Calculated properties

We ran RPBE against the same structure relaxed again on OsTe2 [Pa-3] (compare: structure) and found that its RPBE energy relative to the lower-energy structure reported for its trial is 20 meV per atom.
We ran DFT-r2SCAN on rhombohedral Ba₆Ni₃ScHfOsO₁₈ [R3m] and found that its total magnetic moment per atom is 0.00 μB/atom.
We ran rev-vdW-DF2 on Pd3As2S6 [R3] and found that its density is 4.68 g cm⁻³ and its decomposition energy ΔEd (compound minus competing phases) is 46 meV per atom.
When the (041) surface plane of orthorhombic BeZnP₂ [Cmcm] is calculated with DFT-r2SCAN, the E_vac − EF is 5.10 eV.